With GGA-PBE, we obtain for the Al_{Si} defect (site 2 of 2) in alpha-trisilicon tetranitride (1 out of 12) (remark: doubtful) a net magnetic moment of the simulation cell (spin only) of 0.486 μB and a maximum local spin moment of 0.060 μB.

Calculations on the In_{Sn} defect (site 2 of 3) in Ge₂Sn₃SiN₈ (No. 6) (1 out of 6) with PBE+D3(BJ) (remark: doubtful: the moment doesn't fit the electron count, so bands are partly filled on this k-mesh) yield a net magnetic moment of the simulation cell (spin only) of 0.892 μB and a maximum local spin moment of 0.088 μB.

With GGA-PBEsol, we obtain for the neutral V_{P} defect in aluminum monophosphide (No. 44) (-1% biaxial strain in the (110) plane, 32-atom supercell) a net magnetic moment of the simulation cell (spin only) of 0.998 μB and a maximum local spin moment of 0.066 μB.

With GGA-PBE, we obtain for the neutral V_{Mn} defect in LiMnNbO₄ (No. 95) (simulation box of 28 atoms) a net magnetic moment of the simulation cell (spin only) of 13 μB and a maximum local spin moment of 4.334 μB.

Calculations on the neutral V_{Ga} defect (next to 2 As and 2 P) in Ga₂Al₃P₃As₂ (No. 8) (simulation box of 30 atoms) with GGA-PBEsol (remark: doubtful) yield a net magnetic moment of the simulation cell (spin only) of 0.072 μB and a maximum local spin moment of 0.021 μB.

Calculations on Zn substituting for Ga (next to 1 Ga and 3 Se) in Ga2SeS (P-6m2) (1 in 16) with HSE03 (remark: doubtful) yield a net magnetic moment of the simulation cell (spin only) of 0.500 μB and a maximum local spin moment of 0.080 μB.

With MS2, we obtain for the neutral Li_{Ti} defect in Li₅TiP₃ (No. 2) (simulation box of 36 atoms) (remark: doubtful: the moment doesn't fit the electron count, so bands are partly filled on this k-mesh) a net magnetic moment of the simulation cell (spin only) of 1.407 μB and a maximum local spin moment of 0.211 μB.

With LDA+U, we obtain for the Mn_{Cd} defect in hexagonal cadmium monosulfide (25% Mn substitution) a net magnetic moment of the simulation cell (spin only) of 5 μB and a maximum local spin moment of 4.236 μB.

Calculations on the Si_{Bi} defect (site 3 of 3) in Bi₃SbSe₂Te₄ (No. 8) (1 out of 9) with DFT-LDA (remark: doubtful) yield a net magnetic moment of the simulation cell (spin only) of 0.322 μB and a maximum local spin moment of 0.067 μB.

Calculations on the P_{S} defect in shandite-type Co₃Sn₂S₂ (1 out of 8) with GGA-PBE yield a net magnetic moment of the simulation cell (spin only) of 3 μB and a maximum local spin moment of 0.295 μB.

With GGA-PBEsol, we obtain for a neutral As interstitial in chalcopyrite MgSnAs2 (I-42d) (32-atom cell) (remark: doubtful) a net magnetic moment of the simulation cell (spin only) of 0.381 μB and a maximum local spin moment of 0.040 μB.

With AM05, we obtain for the Si_{B} defect in low-pressure magnesium boronitride (1 out of 8) (remark: doubtful: the moment doesn't fit the electron count, so bands are partly filled on this k-mesh) a net magnetic moment of the simulation cell (spin only) of 0.779 μB and a maximum local spin moment of 0.108 μB.

Calculations on a neutral O vacancy (next to 1 W) in WMoO6 (P4cc) (32-atom cell) with GGA-PBE (remark: doubtful: the moment doesn't fit the electron count, so bands are partly filled on this k-mesh) yield a net magnetic moment of the simulation cell (spin only) of 1.003 μB and a maximum local spin moment of 0.094 μB.

With GGA-PBEsol, we obtain for the Cd_{Al} defect (site 1 of 2) in hexagonal tungsten bronze-type aluminium trifluoride (1 out of 6) a net magnetic moment of the simulation cell (spin only) of 1 μB and a maximum local spin moment of 0.182 μB.

Calculations on the Al_{Pb} defect (3-fold site) in PbZnSSe (No. 156) (12.5% Al substitution) with PBEsol+D3(BJ) (remark: doubtful: the moment doesn't fit the electron count, so bands are partly filled on this k-mesh) yield a net magnetic moment of the simulation cell (spin only) of 0.647 μB and a maximum local spin moment of 0.066 μB.

With GGA-PBE, we obtain for P substituting for S (3-fold site) in CuSbS2 (Pnma) (1 in 16) (remark: doubtful) a net magnetic moment of the simulation cell (spin only) of 0.000 μB and a maximum local spin moment of 0.000 μB.

Calculations on the O_{N} defect in chromium(III) nitride (No. 139) (1 out of 16) with vdW-DF yield a net magnetic moment of the simulation cell (spin only) of 0.103 μB and a maximum local spin moment of 2.248 μB.

With PBE+D4, we obtain for the As_{S} defect (site 5 of 5) in Cd₆S₅Se (No. 156) (20% As substitution) (remark: doubtful) a net magnetic moment of the simulation cell (spin only) of 0.168 μB and a maximum local spin moment of 0.066 μB.

Calculations on the neutral V_{Al} defect (site 6 of 6) in Al₆PAs₅ (No. 156) (simulation box of 48 atoms) with GGA-PBEsol (remark: doubtful) yield a net magnetic moment of the simulation cell (spin only) of 0.998 μB.

Calculations on the neutral V_{Si} defect (4-fold site) in Si₄N₄SO (No. 8) (simulation box of 30 atoms) with GGA-PBE (remark: doubtful: the moment doesn't fit the electron count, so bands are partly filled on this k-mesh) yield a net magnetic moment of the simulation cell (spin only) of 2.866 μB and a maximum local spin moment of 0.509 μB.

With DFT-LDA, we obtain for a neutral Sn vacancy in SnHfO4 (Cmmm) (24-atom cell) a net magnetic moment of the simulation cell (spin only) of 3.997 μB and a maximum local spin moment of 0.725 μB.

With WC, we obtain for the Fe_{Ni} defect in ilmenite nickel titanium trioxide (No. 148) (12.5% Fe substitution) (remark: not the ground state) a net magnetic moment of the simulation cell (spin only) of 18 μB and a maximum local spin moment of 3.749 μB.

With PBE+D3(BJ), we obtain for a neutral W vacancy (site 1 of 3) in W3MoSe8 (Pmm2) (24-atom cell) (remark: doubtful: the moment doesn't fit the electron count, so bands are partly filled on this k-mesh) a net magnetic moment of the simulation cell (spin only) of 0.750 μB and a maximum local spin moment of 0.098 μB.

With GGA-PBEsol, we obtain for the neutral V_{Si} defect (site 1 of 2) in HfZrSi₂O₈ (No. 119) (simulation box of 36 atoms) a net magnetic moment of the simulation cell (spin only) of 4 μB and a maximum local spin moment of 0.786 μB.